SiO2 on (001) silicon (model 2), O dangling bond (backed by one Si) (charge -1; 2.6 Å into the amorphous SiO2 from the interface; nearest its centre are O at 0.0 Å, Si at 1.6 Å and Si at 1.8 Å) in a stack; PBEsol on HSE06 geometries (remark: atoms' shifts narrowly missed their lab check; one small model of the interface); defect-induced initial-state O 1s CLS of a single atom at 0.0 Å from the centre of the defect -2.23 eV; defect-induced initial-state Si 2p CLS of a single atom at 1.6 Å from the centre of the defect -1.40 eV; defect-induced initial-state Si 2p CLS of a single atom at 1.8 Å from the centre of the defect -1.06 eV; defect-induced initial-state O 1s CLS of a single atom at 2.3 Å from the centre of the defect -1.65 eV; defect-induced initial-state O 1s CLS of a single atom at 2.4 Å from the centre of the defect -1.29 eV; defect-induced initial-state O 1s CLS of a single atom at 2.5 Å from the centre of the defect -1.28 eV